According to r2SCAN meta-GGA, ZnO (P63mc) with Y on 1.39% of the Zn sites (5.9×10²⁰ cm⁻³) (periodic array of neutral dopants, at the undoped r2SCAN lattice, site symmetry 3m) (remark: not checked against measurements) has an interatomic distance from Y averaged over its first nearest neighbors (1NN) of 2.135 angstrom, a distance from Y to its closest neighboring atom of 2.128 angstrom, a longest first-neighbour distance around the yttrium atom of 2.155 angstrom, an Y off-center displacement of 0.11 angstrom and a mean nearest-neighbour distance at the substitution site in the pristine host of 1.973 angstrom.